Computed values

Within r2SCAN meta-GGA, MoPt2-type VPt2 in Immm (remark: without LO-TO splitting) is found to have a highest zone-center phonon frequency of 230 cm⁻¹.
Ga6P2As3Sb in P-4m2 (+2% biaxial strain in the (001) plane) was studied in SevenNet-0 (machine-learned potential) (remark: without LO-TO splitting), where its highest zone-center phonon frequency equals 314 cm⁻¹.
RaMgPH in P3m1, #156 (under biaxial strain of +0.5% in the (0001) plane) was studied in r2SCAN meta-GGA (remark: without LO-TO splitting), where its highest zone-center phonon frequency equals 1033 cm⁻¹.
Within SevenNet-0 (machine-learned potential), LuCuOTe in P4/nmm, #129 (remark: without LO-TO splitting) is found to have a highest zone-center phonon frequency of 450 cm⁻¹.